DFT results

PET-OMat-S (machine-learned potential) gives MnFeAs (P4/nmm, tetragonal) (ε_biax = +1.5% in the (001) plane) an energy difference ΔE with respect to the unstrained lattice of 3.058 meV/atom and an average in-plane stress (tensile positive) of 2.431 GPa. Tersoff (force field) gives ordered Ge0.25Si0.75 (R3m, rhombohedral) (+4.5% biaxial strain in (0001), no Poisson relaxation) an energy difference ΔE with respect to the unstrained lattice of 54.35 meV/atom and an average in-plane stress (tensile positive) of 8.506 GPa. PBEsol gives Th2N2BrCl (P2_1/m, monoclinic) (ε_biax = -3% in the (001) plane) an energy difference ΔE with respect to the unstrained lattice of 17.47 meV/atom and an average in-plane stress (tensile positive) of -5.051 GPa. PET-OMat-S (machine-learned potential) gives MnNiP (P-62m, hexagonal) (ε_biax = -1.6% in the (0001) plane) an energy difference ΔE with respect to the unstrained lattice of 2.932 meV/atom and an average in-plane stress (tensile positive) of -3.105 GPa. PET-OMAD-S (machine-learned potential) gives ordered Sn0.5Ge0.25Si0.25 (Pmm2, orthorhombic) (ε_biax = +0.75% in the (100) plane) an energy difference ΔE with respect to the unstrained lattice of 0.828 meV/atom and an average in-plane stress (tensile positive) of 0.664 GPa. CHGNet 0.3.0 (machine-learned potential) gives corundum-type indium(III) oxide (ε_biax = +3% in the (0001) plane) an energy difference ΔE with respect to the unstrained lattice of 15.28 meV/atom and an average in-plane stress (tensile positive) of 6.351 GPa. MACE-MPA-0 (machine-learned potential) predicts that Ti4CN3 (Cmmm, orthorhombic) (+0.8% [001] uniaxial strain) has an energy difference ΔE with respect to the unstrained lattice of 0.874 meV/atom and a σ (uniaxial, tension positive) of 3.630 GPa. LDA gives tetragonal yttrium oxychloride (P4/nmm, tetragonal) (+2.25% [001]/[100] shear strain) an energy difference ΔE with respect to the unstrained lattice of 0.894 meV/atom and a τ of 0.804 GPa. GFN1-xTB (tight binding) predicts that cubic gallium arsenide (ε_biax = +2% in the (110) plane) has an energy difference ΔE with respect to the unstrained lattice of 6.484 meV/atom and an average in-plane stress (tensile positive) of 2.127 GPa. PBE predicts that YScSi2O7 (C2) (+3% biaxial strain in the (010) plane) has an energy difference ΔE with respect to the unstrained lattice of 16.91 meV/atom and an average in-plane stress (tensile positive) of 7.219 GPa. MACE-MPA-0 (machine-learned potential) predicts that Sn3PO4F3 (R3, rhombohedral) (-0.8% [1-100] uniaxial strain) has an energy difference ΔE with respect to the unstrained lattice of 0.079 meV/atom and a σ (uniaxial, tension positive) of -0.168 GPa. LDA gives PbSnO2 (R3m, rhombohedral) (ε_biax = -3% in the (0001) plane) an energy difference ΔE with respect to the unstrained lattice of 13.71 meV/atom and an average in-plane stress (tensile positive) of -4.346 GPa. PET-OMat-S (machine-learned potential) gives MnCoPd2 (Pmmm, orthorhombic) (ε_biax = +2.4% in the (100) plane) an energy difference ΔE with respect to the unstrained lattice of 13.31 meV/atom and an average in-plane stress (tensile positive) of 6.162 GPa. PBE+D3(BJ) predicts that CdZn2S3 (I-4m2, tetragonal) (ε_biax = +2% in the (001) plane) has an energy difference ΔE with respect to the unstrained lattice of 3.595 meV/atom and an average in-plane stress (tensile positive) of 1.315 GPa. LDA gives ordered Zn0.25Cd0.75O (P-43m, cubic) (ε_biax = +1% in the (111) plane) an energy difference ΔE with respect to the unstrained lattice of 1.372 meV/atom and an average in-plane stress (tensile positive) of 1.516 GPa. PET-MAD-S 1.6 (machine-learned potential) gives Y2Sc3N5 (C2/m, monoclinic) (ε_biax = +1.5% in the (001) plane) an energy difference ΔE with respect to the unstrained lattice of 6.741 meV/atom and an average in-plane stress (tensile positive) of 5.493 GPa. PET-MAD-S 1.6+D3(BJ) (machine-learned potential) gives GaAl2P3 (Cc, monoclinic) (ε_biax = +2.4% in the (010) plane) an energy difference ΔE with respect to the unstrained lattice of 12.64 meV/atom and an average in-plane stress (tensile positive) of 4.032 GPa. SevenNet-l3i5 (machine-learned potential) gives Mg3Zn4S3Se4 (Imm2, orthorhombic) (ε_biax = -3% in the (001) plane) an energy difference ΔE with respect to the unstrained lattice of 8.185 meV/atom and an average in-plane stress (tensile positive) of -1.932 GPa. PBE predicts that Pb5Sn2S5Se2 (R3m) (+3% biaxial strain in the (10-10) plane) has an energy difference ΔE with respect to the unstrained lattice of 9.591 meV/atom and an average in-plane stress (tensile positive) of 1.732 GPa. optB88-vdW gives ordered PbS0.75Se0.25 (R-3m, rhombohedral) (-3% biaxial strain in (0001), no Poisson relaxation) an energy difference ΔE with respect to the unstrained lattice of 19.33 meV/atom and an average in-plane stress (tensile positive) of -3.883 GPa. r2SCAN predicts that 19H-SiC (P3m1) (+0.5% biaxial strain in the (10-10) plane) has an energy difference ΔE with respect to the unstrained lattice of 0.892 meV/atom and an average in-plane stress (tensile positive) of 2.843 GPa. PET-OMAD-S (machine-learned potential) predicts that an ultrathin sheet of GeGaSbTe4 (biaxial strain ε_∥ = +2.4%) has an energy difference ΔE with respect to the unstrained lattice of 6.430 meV/atom and an avg. in-plane σ_2D (tension > 0) of 2.001 N/m. PBEsol predicts that TiHfSi (P63/mmc) (+2.4% biaxial strain in the (0001) plane, other dimensions held) has an energy difference ΔE with respect to the unstrained lattice of 20.81 meV/atom and an average in-plane stress (tensile positive) of 8.021 GPa. MACE-MPA-0+D3(BJ) (machine-learned potential) gives LuSi2TaO8 (I-4) (-1.2% biaxial strain in the (001) plane) an energy difference ΔE with respect to the unstrained lattice of 4.322 meV/atom and an average in-plane stress (tensile positive) of -5.916 GPa. rigid-ion Morse (force field) gives Mg5ZnO6 (P2/m, monoclinic) (-2.4% [001] uniaxial strain) an energy difference ΔE with respect to the unstrained lattice of 4.485 meV/atom and a σ (uniaxial, tension positive) of -6.264 GPa. MACE-MPA-0 (machine-learned potential) gives CsCrP2Se7 (C2, monoclinic) (+1% uniaxial deformation along [100], cell otherwise fixed) an energy difference ΔE with respect to the unstrained lattice of 0.429 meV/atom and a σ (uniaxial, tension positive) of 0.434 GPa. Tersoff (force field) gives zinc-blende Si0.5Ge0.5 (+5.4% [110]/[001] shear strain) an energy difference ΔE with respect to the unstrained lattice of 13.42 meV/atom and a τ of 3.726 GPa. PET-OMat-S (machine-learned potential) predicts that LaCu3Pt2 (P6/mmm, hexagonal) (-1.6% [1-100] uniaxial strain) has an energy difference ΔE with respect to the unstrained lattice of 1.584 meV/atom and a σ (uniaxial, tension positive) of -1.885 GPa. PBE predicts that BaCd2CSe (P3m1, trigonal) (ε_biax = +2% in the (0001) plane) has an energy difference ΔE with respect to the unstrained lattice of 5.009 meV/atom and an average in-plane stress (tensile positive) of 1.629 GPa. PET-OMat-S (machine-learned potential) gives HfPtSi2 (Pmc2_1, orthorhombic) (ε_biax = -2.4% in the (010) plane) an energy difference ΔE with respect to the unstrained lattice of 11.03 meV/atom and an average in-plane stress (tensile positive) of -4.619 GPa. PET-OMAD-S (machine-learned potential) predicts that NbMoS3 (P21/m) (+0.75% shear strain between [001] and [010]) has an energy difference ΔE with respect to the unstrained lattice of 0.121 meV/atom and a τ of 0.343 GPa. PBE gives In6AlGaS8 (Amm2, orthorhombic) (ε_biax = -2.4% in the (010) plane) an energy difference ΔE with respect to the unstrained lattice of 5.234 meV/atom and an average in-plane stress (tensile positive) of -1.272 GPa.